Computed values

- Ag5Al7 in Pm, Au substituting for Ag (site 4 of 5), 1 in 10: DFT-LDA density of states within about 0.4 eV of the Fermi level 0.321 states/eV per atom
- BaLaZn4 in P6/mmm, Ca substituting for Ba, 11.1% Ca: DFT (PBEsol) density of states within about 0.4 eV of the Fermi level 0.741 states/eV per atom
- trigonal TiMo3N4 in P3m1: AM05 density of states within about 0.4 eV of the Fermi level 0.417 states/eV per atom
- cubic Au7Bi in Fm-3m, tin substitutional on bismuth (SnBi), 1 in every 4 substituted: HSE06 hybrid DFT density of states within about 0.4 eV of the Fermi level 0.280 states/eV per atom
- tetragonal RuRh2Pt in I-4m2, neutral platinum on the rhodium site (PtRh) (site 1 of 2), 32-atom supercell: DFT (PBEsol) density of states within about 0.4 eV of the Fermi level 1.210 states/eV per atom
- monoclinic Ag2Cu3NiSn2 in Pm: SOGGA density of states within about 0.4 eV of the Fermi level 0.376 states/eV per atom
- tetragonal Fe4Co3Ni9 in P-4m2, palladium substitutional on nickel (PdNi) (site 3 of 5), Pd doping level: 11.1%: r2SCAN+rVV10 density of states within about 0.4 eV of the Fermi level 0.581 states/eV per atom, spin polarisation near the Fermi level -51.48 %, net spin moment of the cell 23.28 μB, largest spin moment on one atom 3.265 μB
- monoclinic Ag3BiTe4 in C2/m, neutral bismuth on the silver site (BiAg) (site 2 of 2), 24-atom supercell: r2SCAN meta-GGA density of states within about 0.4 eV of the Fermi level 0.379 states/eV per atom
- orthorhombic Sr2AgGa3Ge4 in C222, zinc substitutional on germanium (ZnGe) (site 1 of 3), 1 in every 12 substituted: r2SCAN+D3(BJ) density of states within about 0.4 eV of the Fermi level 0.268 states/eV per atom
- Hf4CN2 in I-4m2: revTPSS density of states within about 0.4 eV of the Fermi level 0.481 states/eV per atom
- monoclinic In3NAsSb in Cm, neutral missing indium atom (VIn) (site 2 of 3), 36-atom supercell: HSE06 hybrid DFT density of states within about 0.4 eV of the Fermi level 0.096 states/eV per atom
- rhombohedral HfNb3WC5 in R3m: rev-vdW-DF2 density of states within about 0.4 eV of the Fermi level 0.327 states/eV per atom
- Ru4Pt in P63/mmc: OFR2 density of states within about 0.4 eV of the Fermi level 0.951 states/eV per atom
- monoclinic ordered W0.75Mo0.25 in C2/m, neutral missing tungsten atom (VW) (site 2 of 3), 32-atom supercell: HSE03 density of states within about 0.4 eV of the Fermi level 0.418 states/eV per atom
- monoclinic Ni6Ag2CoCu3Sn4 in Cm: r2SCAN meta-GGA density of states within about 0.4 eV of the Fermi level 0.546 states/eV per atom, spin polarisation near the Fermi level -11.02 %, largest spin moment on one atom 1.836 μB
- rhombohedral Zr3NO in R-3, neutral missing nitrogen atom (VN), 30-atom supercell: r2SCAN meta-GGA density of states within about 0.4 eV of the Fermi level 0.425 states/eV per atom
- tetragonal MgPd2Ag in P4/mmm, lithium substitutional on palladium (LiPd), 1 in every 16 substituted: HSEsol (remark: doubtful: the average over energy may be far from the value at the Fermi level itself, and can even change the other way) density of states within about 0.4 eV of the Fermi level 0.217 states/eV per atom
- Mg11YCu in C2/m, neutral Y-on-Cu antisite, 52-atom cell: AM05 density of states within about 0.4 eV of the Fermi level 0.494 states/eV per atom
- monoclinic PdAu3Al in C2/m, neutral interstitial nitrogen atom (N_i), 30-atom supercell: r2SCAN+SOC density of states within about 0.4 eV of the Fermi level 0.286 states/eV per atom
- monoclinic ordered In1.5Al1.5N2As in Cm: DFT (PBEsol) density of states within about 0.4 eV of the Fermi level 0.116 states/eV per atom
- Ta4GaAlC2 in P-6m2: r2SCAN+D3(BJ)-ATM+SOC density of states within about 0.4 eV of the Fermi level 0.319 states/eV per atom
- Pd4Ni5 in I4/mmm, neutral Ni vacancy (next to 8 Ni and 4 Pd), 27-atom cell: DFT (PBEsol) density of states within about 0.4 eV of the Fermi level 1.452 states/eV per atom, spin polarisation near the Fermi level -59.15 %, largest spin moment on one atom 0.856 μB
- Fe9O10 in P-1, neutral O vacancy (site 4 of 5), 38-atom cell: DFT (PBEsol) (remark: not the ground state) density of states within about 0.4 eV of the Fermi level 0.688 states/eV per atom, spin polarisation near the Fermi level -43.21 %, net spin moment of the cell 72.48 μB, largest spin moment on one atom 3.627 μB
- monoclinic LaY5Ir2O14 in C2/m: r2SCAN+rVV10 density of states within about 0.4 eV of the Fermi level 0.220 states/eV per atom, spin polarisation near the Fermi level -80.79 %, largest spin moment on one atom 1.040 μB